Computed values

Formula & System & Method & Remark & Result \\
\hline
gaseous PtCp2 & name: bis(cyclopentadienyl)platinum & G0W0@ωB97X-D3(BJ)//ωB97X-D3(BJ) & not checked against measurements & binding energy of occupied level 7 (counted from the highest, with levels of like energy grouped) 10.8 eV; binding energy of occupied level 8 (counted from the highest, with levels of like energy grouped) 12.5 eV; binding energy of occupied level 9 (counted from the highest, with levels of like energy grouped) 12.9 eV; binding energy of occupied level 10 (counted from the highest, with levels of like energy grouped) 13.2 eV; binding energy of occupied level 11 (counted from the highest, with levels of like energy grouped) 13.5 eV; binding energy of occupied level 12 (counted from the highest, with levels of like energy grouped) 13.5 eV \\
gaseous ReO3(NH2) & name: amidotrioxorhenium & G0W0@ωB97X-D3(BJ)//ωB97X-D3(BJ) & not checked against measurements & binding energy of occupied level 7 (counted from the highest, with levels of like energy grouped) 15.1 eV; binding energy of occupied level 8 (counted from the highest, with levels of like energy grouped) 15.7 eV; binding energy of occupied level 9 (counted from the highest, with levels of like energy grouped) 16.6 eV; binding energy of occupied level 10 (counted from the highest, with levels of like energy grouped) 18.5 eV; binding energy of occupied level 11 (counted from the highest, with levels of like energy grouped) 28.0 eV; binding energy of occupied level 12 (counted from the highest, with levels of like energy grouped) 29.1 eV \\
gaseous GeMe3(OCH2CF3) & name: trimethyl(2,2,2-trifluoroethoxy)germane & G0W0@ωB97X-D3(BJ)//ωB97X-D3(BJ) & - & binding energy of occupied level 7 (counted from the highest, with levels of like energy grouped) 14.7 eV; binding energy of occupied level 8 (counted from the highest, with levels of like energy grouped) 14.9 eV; binding energy of occupied level 9 (counted from the highest, with levels of like energy grouped) 15.3 eV; binding energy of occupied level 10 (counted from the highest, with levels of like energy grouped) 15.5 eV; binding energy of occupied level 11 (counted from the highest, with levels of like energy grouped) 16.2 eV; binding energy of occupied level 12 (counted from the highest, with levels of like energy grouped) 16.7 eV \\
gaseous Si(NEt2) & name: (diethylamido)silicon & G0W0@ωB97X-D3(BJ)//ωB97X-D3(BJ) & not checked against measurements & binding energy of occupied level 7 (counted from the highest, with levels of like energy grouped) 13.3 eV; binding energy of occupied level 8 (counted from the highest, with levels of like energy grouped) 13.4 eV; binding energy of occupied level 9 (counted from the highest, with levels of like energy grouped) 14.0 eV; binding energy of occupied level 10 (counted from the highest, with levels of like energy grouped) 14.6 eV; binding energy of occupied level 11 (counted from the highest, with levels of like energy grouped) 14.7 eV; binding energy of occupied level 12 (counted from the highest, with levels of like energy grouped) 15.3 eV \\
gaseous GeH2Et & name: ethyldihydridogermanium & G0W0@ωB97X-D3(BJ)//ωB97X-D3(BJ) & not checked against measurements & binding energy of occupied level 7 (counted from the highest, with levels of like energy grouped) 13.3 eV; binding energy of occupied level 8 (counted from the highest, with levels of like energy grouped) 14.6 eV; binding energy of occupied level 9 (counted from the highest, with levels of like energy grouped) 15.7 eV; binding energy of occupied level 10 (counted from the highest, with levels of like energy grouped) 17.1 eV; binding energy of occupied level 11 (counted from the highest, with levels of like energy grouped) 17.7 eV; binding energy of occupied level 12 (counted from the highest, with levels of like energy grouped) 20.6 eV \\
gaseous Ru(CO)3(NH3) & name: amminetricarbonylruthenium & G0W0@ωB97X-D3(BJ)//ωB97X-D3(BJ) & not checked against measurements & binding energy of occupied level 7 (counted from the highest, with levels of like energy grouped) 15.0 eV; binding energy of occupied level 8 (counted from the highest, with levels of like energy grouped) 15.3 eV; binding energy of occupied level 9 (counted from the highest, with levels of like energy grouped) 15.5 eV; binding energy of occupied level 10 (counted from the highest, with levels of like energy grouped) 18.3 eV; binding energy of occupied level 11 (counted from the highest, with levels of like energy grouped) 18.4 eV; binding energy of occupied level 12 (counted from the highest, with levels of like energy grouped) 18.4 eV \\
gaseous SiH3OO & name: silylperoxyl radical & G0W0@ωB97X-D3(BJ)//ωB97X-D3(BJ) & not checked against measurements & binding energy of occupied level 7 (counted from the highest, with levels of like energy grouped) 15.3 eV; binding energy of occupied level 8 (counted from the highest, with levels of like energy grouped) 16.3 eV; binding energy of occupied level 9 (counted from the highest, with levels of like energy grouped) 16.7 eV; binding energy of occupied level 10 (counted from the highest, with levels of like energy grouped) 17.2 eV; binding energy of occupied level 11 (counted from the highest, with levels of like energy grouped) 19.4 eV; binding energy of occupied level 12 (counted from the highest, with levels of like energy grouped) 19.6 eV \\
gaseous CoCp(CO)(SMe2) & name: carbonyl(cyclopentadienyl)(dimethyl sulfide)cobalt & G0W0@ωB97X-D3(BJ)//ωB97X-D3(BJ) & not checked against measurements; a ground state's spin is unsure & binding energy of occupied level 7 (counted from the highest, with levels of like energy grouped) 10.0 eV; binding energy of occupied level 8 (counted from the highest, with levels of like energy grouped) 12.0 eV; binding energy of occupied level 9 (counted from the highest, with levels of like energy grouped) 12.9 eV; binding energy of occupied level 10 (counted from the highest, with levels of like energy grouped) 13.2 eV; binding energy of occupied level 11 (counted from the highest, with levels of like energy grouped) 13.4 eV; binding energy of occupied level 12 (counted from the highest, with levels of like energy grouped) 13.7 eV \\
gaseous Nb(O)Me3 & name: trimethyloxoniobium & G0W0@ωB97X-D3(BJ)//ωB97X-D3(BJ) & not checked against measurements & binding energy of occupied level 7 (counted from the highest, with levels of like energy grouped) 21.9 eV; binding energy of occupied level 8 (counted from the highest, with levels of like energy grouped) 26.7 eV \\
gaseous NbF5(C2H4) & name: (ethylene)pentafluoroniobium & G0W0@ωB97X-D3(BJ)//ωB97X-D3(BJ) & not checked against measurements & binding energy of occupied level 7 (counted from the highest, with levels of like energy grouped) 16.1 eV; binding energy of occupied level 8 (counted from the highest, with levels of like energy grouped) 16.6 eV; binding energy of occupied level 9 (counted from the highest, with levels of like energy grouped) 17.0 eV; binding energy of occupied level 10 (counted from the highest, with levels of like energy grouped) 17.1 eV; binding energy of occupied level 11 (counted from the highest, with levels of like energy grouped) 17.6 eV; binding energy of occupied level 12 (counted from the highest, with levels of like energy grouped) 17.7 eV \\
gaseous Pt(OH)(Me-amd) & name: (N,N'-dimethylacetamidinato)(hydroxo)platinum & G0W0@ωB97X-D3(BJ)//ωB97X-D3(BJ) & not checked against measurements & binding energy of occupied level 7 (counted from the highest, with levels of like energy grouped) 11.2 eV; binding energy of occupied level 8 (counted from the highest, with levels of like energy grouped) 12.2 eV; binding energy of occupied level 9 (counted from the highest, with levels of like energy grouped) 12.6 eV; binding energy of occupied level 10 (counted from the highest, with levels of like energy grouped) 13.0 eV; binding energy of occupied level 11 (counted from the highest, with levels of like energy grouped) 14.1 eV; binding energy of occupied level 12 (counted from the highest, with levels of like energy grouped) 14.6 eV \\
gaseous NiHF & name: fluorohydridonickel & G0W0@ωB97X-D3(BJ)//ωB97X-D3(BJ) & not checked against measurements & binding energy of occupied level 7 (counted from the highest, with levels of like energy grouped) 13.4 eV; binding energy of occupied level 8 (counted from the highest, with levels of like energy grouped) 14.5 eV; binding energy of occupied level 9 (counted from the highest, with levels of like energy grouped) 14.6 eV; binding energy of occupied level 10 (counted from the highest, with levels of like energy grouped) 14.8 eV; binding energy of occupied level 11 (counted from the highest, with levels of like energy grouped) 15.4 eV; binding energy of occupied level 12 (counted from the highest, with levels of like energy grouped) 15.5 eV \\
gaseous SiCpMe2 & name: (cyclopentadienyl)dimethylsilicon & G0W0@ωB97X-D3(BJ)//ωB97X-D3(BJ) & not checked against measurements & binding energy of occupied level 7 (counted from the highest, with levels of like energy grouped) 12.8 eV; binding energy of occupied level 8 (counted from the highest, with levels of like energy grouped) 13.4 eV; binding energy of occupied level 9 (counted from the highest, with levels of like energy grouped) 13.7 eV; binding energy of occupied level 10 (counted from the highest, with levels of like energy grouped) 13.9 eV; binding energy of occupied level 11 (counted from the highest, with levels of like energy grouped) 14.0 eV; binding energy of occupied level 12 (counted from the highest, with levels of like energy grouped) 14.4 eV \\
gaseous Ir(iPr-amd)(CO) & name: carbonyl(N,N'-diisopropylacetamidinato)iridium & G0W0@ωB97X-D3(BJ)//ωB97X-D3(BJ) & not checked against measurements & binding energy of occupied level 7 (counted from the highest, with levels of like energy grouped) 11.7 eV; binding energy of occupied level 8 (counted from the highest, with levels of like energy grouped) 12.6 eV; binding energy of occupied level 9 (counted from the highest, with levels of like energy grouped) 12.9 eV; binding energy of occupied level 10 (counted from the highest, with levels of like energy grouped) 13.2 eV; binding energy of occupied level 11 (counted from the highest, with levels of like energy grouped) 13.7 eV; binding energy of occupied level 12 (counted from the highest, with levels of like energy grouped) 14.4 eV \\
gaseous Zr(allyl)Cl3 & name: (allyl)trichlorozirconium & G0W0@ωB97X-D3(BJ)//ωB97X-D3(BJ) & not checked against measurements & binding energy of occupied level 7 (counted from the highest, with levels of like energy grouped) 13.4 eV; binding energy of occupied level 8 (counted from the highest, with levels of like energy grouped) 14.4 eV; binding energy of occupied level 9 (counted from the highest, with levels of like energy grouped) 15.9 eV; binding energy of occupied level 10 (counted from the highest, with levels of like energy grouped) 17.4 eV; binding energy of occupied level 11 (counted from the highest, with levels of like energy grouped) 19.7 eV; binding energy of occupied level 12 (counted from the highest, with levels of like energy grouped) 22.7 eV \\
gaseous CF2Br2 & name: dibromodifluoromethane & G0W0@ωB97X-D3(BJ)//ωB97X-D3(BJ) & - & binding energy of occupied level 7 (counted from the highest, with levels of like energy grouped) 16.1 eV; binding energy of occupied level 8 (counted from the highest, with levels of like energy grouped) 16.8 eV; binding energy of occupied level 9 (counted from the highest, with levels of like energy grouped) 19.0 eV \\
gaseous SnCl & name: tin monochloride & G0W0@ωB97X-D3(BJ)//ωB97X-D3(BJ) & not checked against measurements & binding energy of occupied level 7 (counted from the highest, with levels of like energy grouped) 15.4 eV; binding energy of occupied level 8 (counted from the highest, with levels of like energy grouped) 24.3 eV \\
gaseous SiMe2(SH) & name: dimethyl(sulfanyl)silicon & G0W0@ωB97X-D3(BJ)//ωB97X-D3(BJ) & not checked against measurements & binding energy of occupied level 7 (counted from the highest, with levels of like energy grouped) 13.6 eV; binding energy of occupied level 8 (counted from the highest, with levels of like energy grouped) 14.3 eV; binding energy of occupied level 9 (counted from the highest, with levels of like energy grouped) 14.7 eV; binding energy of occupied level 10 (counted from the highest, with levels of like energy grouped) 15.7 eV; binding energy of occupied level 11 (counted from the highest, with levels of like energy grouped) 16.1 eV; binding energy of occupied level 12 (counted from the highest, with levels of like energy grouped) 22.4 eV \\
gaseous WFCl & name: chlorofluorotungsten & G0W0@ωB97X-D3(BJ)//ωB97X-D3(BJ) & not checked against measurements; a ground state's spin is unsure & binding energy of occupied level 7 (counted from the highest, with levels of like energy grouped) 17.2 eV; binding energy of occupied level 8 (counted from the highest, with levels of like energy grouped) 25.7 eV; binding energy of occupied level 9 (counted from the highest, with levels of like energy grouped) 36.6 eV \\
gaseous BF2(NH2) & name: aminodifluoroborane & G0W0@ωB97X-D3(BJ)//ωB97X-D3(BJ) & - & binding energy of occupied level 7 (counted from the highest, with levels of like energy grouped) 19.0 eV; binding energy of occupied level 8 (counted from the highest, with levels of like energy grouped) 19.9 eV \\
gaseous AsOBr2 & name: dibromooxoarsenic & G0W0@ωB97X-D3(BJ)//ωB97X-D3(BJ) & not checked against measurements & binding energy of occupied level 7 (counted from the highest, with levels of like energy grouped) 11.9 eV; binding energy of occupied level 8 (counted from the highest, with levels of like energy grouped) 12.0 eV; binding energy of occupied level 9 (counted from the highest, with levels of like energy grouped) 12.2 eV; binding energy of occupied level 10 (counted from the highest, with levels of like energy grouped) 13.1 eV; binding energy of occupied level 11 (counted from the highest, with levels of like energy grouped) 13.8 eV; binding energy of occupied level 12 (counted from the highest, with levels of like energy grouped) 14.2 eV \\
gaseous TeO2(OH) & name: hydroxodioxotellurium & G0W0@ωB97X-D3(BJ)//ωB97X-D3(BJ) & not checked against measurements & binding energy of occupied level 7 (counted from the highest, with levels of like energy grouped) 13.3 eV; binding energy of occupied level 8 (counted from the highest, with levels of like energy grouped) 14.6 eV; binding energy of occupied level 9 (counted from the highest, with levels of like energy grouped) 14.8 eV; binding energy of occupied level 10 (counted from the highest, with levels of like energy grouped) 15.1 eV; binding energy of occupied level 11 (counted from the highest, with levels of like energy grouped) 15.5 eV; binding energy of occupied level 12 (counted from the highest, with levels of like energy grouped) 17.2 eV \\
gaseous CF3OCHF2 & name: difluoromethyl trifluoromethyl ether & G0W0@ωB97X-D3(BJ)//ωB97X-D3(BJ) & - & binding energy of occupied level 7 (counted from the highest, with levels of like energy grouped) 18.4 eV \\
gaseous NiCp(allyl) & name: (allyl)(cyclopentadienyl)nickel & G0W0@ωB97X-D3(BJ)//ωB97X-D3(BJ) & not checked against measurements & binding energy of occupied level 7 (counted from the highest, with levels of like energy grouped) 11.2 eV; binding energy of occupied level 8 (counted from the highest, with levels of like energy grouped) 12.9 eV; binding energy of occupied level 9 (counted from the highest, with levels of like energy grouped) 13.2 eV; binding energy of occupied level 10 (counted from the highest, with levels of like energy grouped) 13.6 eV; binding energy of occupied level 11 (counted from the highest, with levels of like energy grouped) 13.7 eV; binding energy of occupied level 12 (counted from the highest, with levels of like energy grouped) 14.6 eV \\
gaseous Zr(vinyl)(NMe2)3 & name: tris(dimethylamido)(vinyl)zirconium & G0W0@ωB97X-D3(BJ)//ωB97X-D3(BJ) & not checked against measurements & binding energy of occupied level 7 (counted from the highest, with levels of like energy grouped) 13.0 eV; binding energy of occupied level 8 (counted from the highest, with levels of like energy grouped) 13.8 eV; binding energy of occupied level 9 (counted from the highest, with levels of like energy grouped) 14.6 eV; binding energy of occupied level 10 (counted from the highest, with levels of like energy grouped) 15.0 eV; binding energy of occupied level 11 (counted from the highest, with levels of like energy grouped) 15.4 eV; binding energy of occupied level 12 (counted from the highest, with levels of like energy grouped) 15.9 eV \\
gaseous YCl3(NCMe) & name: (acetonitrile)trichloroyttrium & G0W0@ωB97X-D3(BJ)//ωB97X-D3(BJ) & not checked against measurements & binding energy of occupied level 7 (counted from the highest, with levels of like energy grouped) 17.9 eV; binding energy of occupied level 8 (counted from the highest, with levels of like energy grouped) 19.3 eV; binding energy of occupied level 9 (counted from the highest, with levels of like energy grouped) 23.3 eV; binding energy of occupied level 10 (counted from the highest, with levels of like energy grouped) 26.9 eV; binding energy of occupied level 11 (counted from the highest, with levels of like energy grouped) 31.0 eV; binding energy of occupied level 12 (counted from the highest, with levels of like energy grouped) 33.0 eV \\
gaseous SiFCl2Br & name: bromodichlorofluorosilane & G0W0@ωB97X-D3(BJ)//ωB97X-D3(BJ) & - & binding energy of occupied level 7 (counted from the highest, with levels of like energy grouped) 16.9 eV; binding energy of occupied level 8 (counted from the highest, with levels of like energy grouped) 16.9 eV; binding energy of occupied level 9 (counted from the highest, with levels of like energy grouped) 19.4 eV \\
gaseous MoF2Cl2 & name: dichlorodifluoromolybdenum & G0W0@ωB97X-D3(BJ)//ωB97X-D3(BJ) & not checked against measurements & binding energy of occupied level 7 (counted from the highest, with levels of like energy grouped) 13.2 eV; binding energy of occupied level 8 (counted from the highest, with levels of like energy grouped) 13.8 eV; binding energy of occupied level 9 (counted from the highest, with levels of like energy grouped) 14.0 eV; binding energy of occupied level 10 (counted from the highest, with levels of like energy grouped) 14.1 eV; binding energy of occupied level 11 (counted from the highest, with levels of like energy grouped) 14.2 eV; binding energy of occupied level 12 (counted from the highest, with levels of like energy grouped) 15.4 eV \\
gaseous VF5 & name: vanadium pentafluoride & G0W0@ωB97X-D3(BJ)//ωB97X-D3(BJ) & not checked against measurements & binding energy of occupied level 7 (counted from the highest, with levels of like energy grouped) 18.4 eV; binding energy of occupied level 8 (counted from the highest, with levels of like energy grouped) 36.7 eV; binding energy of occupied level 9 (counted from the highest, with levels of like energy grouped) 37.6 eV \\
gaseous Ru(CO) & name: carbonylruthenium & G0W0@ωB97X-D3(BJ)//ωB97X-D3(BJ) & not checked against measurements & binding energy of occupied level 7 (counted from the highest, with levels of like energy grouped) 33.2 eV \\
gaseous Cr(CO)4(NH3) & name: amminetetracarbonylchromium & G0W0@ωB97X-D3(BJ)//ωB97X-D3(BJ) & not checked against measurements & binding energy of occupied level 7 (counted from the highest, with levels of like energy grouped) 14.8 eV; binding energy of occupied level 8 (counted from the highest, with levels of like energy grouped) 15.3 eV; binding energy of occupied level 9 (counted from the highest, with levels of like energy grouped) 15.7 eV; binding energy of occupied level 10 (counted from the highest, with levels of like energy grouped) 17.7 eV; binding energy of occupied level 11 (counted from the highest, with levels of like energy grouped) 18.1 eV; binding energy of occupied level 12 (counted from the highest, with levels of like energy grouped) 18.2 eV \\
gaseous Cu(OH)(iPr-amd) & name: (N,N'-diisopropylacetamidinato)(hydroxo)copper & G0W0@ωB97X-D3(BJ)//ωB97X-D3(BJ) & not checked against measurements & binding energy of occupied level 7 (counted from the highest, with levels of like energy grouped) 10.7 eV; binding energy of occupied level 8 (counted from the highest, with levels of like energy grouped) 10.7 eV; binding energy of occupied level 9 (counted from the highest, with levels of like energy grouped) 10.8 eV; binding energy of occupied level 10 (counted from the highest, with levels of like energy grouped) 11.1 eV; binding energy of occupied level 11 (counted from the highest, with levels of like energy grouped) 11.3 eV; binding energy of occupied level 12 (counted from the highest, with levels of like energy grouped) 11.6 eV \\